Q: What does PET-OMat-S+D3(BJ) (machine-learned potential) give for a neutral Ga-on-P antisite (site 3 of 4) in Ga2Al3P4As [Cm] (30-atom cell, from the pure elements)?
A: The formation energy E$_f$ is 3.5 eV.

Task: estimate the PET-OMat-S+D3(BJ) (machine-learned potential) result for a neutral Se vacancy defect (site 1 of 4) in a sheet of SnGeBi$_4$Se$_4$Te$_4$ (28-atom cell, chemical potentials of the pure elements).
Answer: formation energy E$_f$ 1.6 eV

Task: estimate the MACE-MPA-0 (machine-learned potential) result for a neutral Si vacancy defect (next to 4 Ni) in Ni$_2$CoSi$_6$ [P$\bar{3}$m1] (36-atom cell, chemical potentials of the pure elements).
Answer: formation energy E$_f$ 0.8 eV

Q: What does r²SCAN+D4 give for a neutral Bi vacancy in Bi2O2Se [I4/mmm] (25-atom cell, from the pure elements) (remark: doubtful: it includes the strain energy of another functional's geometry)?
A: The formation energy E$_f$ is 4.7 eV.